DFT results

GGA-PBEsol run on AlF3 (space group Pm-3m) (remark: doubtful) finished: mh* (harmonic average over directions) = 2.646 m_0
RPBE run on HfO8Sn2Ti (space group #44) finished: mh* (harmonic average over directions) = 1.883 m_0, mixing energy relative to HfTi3O8 and HfSn3O8 in the Immm structure = 26.21 meV atom⁻¹
rev-vdW-DF2 run on alpha-germanium(II) sulfide, nanosheet, 2 layers finished: mh* (harmonic average over directions) = 1.394 m_0
PBEsol+D3 run on BiSbTe3 (space group Cm), sheet, 1 layer finished: mh* (harmonic average over directions) = 0.463 m_0
GGA-PBE run on InGa2P2As (space group Imm2) finished: mh* (harmonic average over directions) = 0.106 m_0, G_Hill = 39.80 GPa, E_Hill = 99.13 GPa, Hill-averaged Poisson ratio = 0.245, theoretical Vickers hardness (Hv, empirical model) = 6.010 GPa
GGA-PBE run on Al7As2InP6 (space group #5) finished: mh* (harmonic average over directions) = 0.308 m_0, G_Hill = 42.88 GPa, E_Hill = 108.2 GPa, ω_max(Γ) of the simulation cell = 438.5 1/cm, mixing energy relative to In4P3As and Al4P3As in the I212121 structure = 7.045 meV atom⁻¹
GGA-PBE run on AgBaF3 (space group #221) (remark: doubtful: the gap is so narrow that the bands may be inverted) finished: mh* (harmonic average over directions) = 1.008 m_0
PBE+D3(BJ) run on In4GaP4As (space group Cm) finished: mh* (harmonic average over directions) = 0.133 m_0
GGA-PBE run on Sc3In2N5 (space group C2/m) (remark: doubtful) finished: mh* (harmonic average over directions) = 0.792 m_0
PBEsol+SOC run on Mg2P4SiSn (space group #82) finished: mh* (harmonic average over directions) = 0.369 m_0
PBE+D3(BJ) run on Mg2N6Si3Zn (space group #8) (remark: doubtful) finished: mh* (harmonic average over directions) = 0.799 m_0
GGA-PBEsol run on Ge4NbO16Sc2Ta (space group #5) (remark: doubtful) finished: mh* (harmonic average over directions) = 2.981 m_0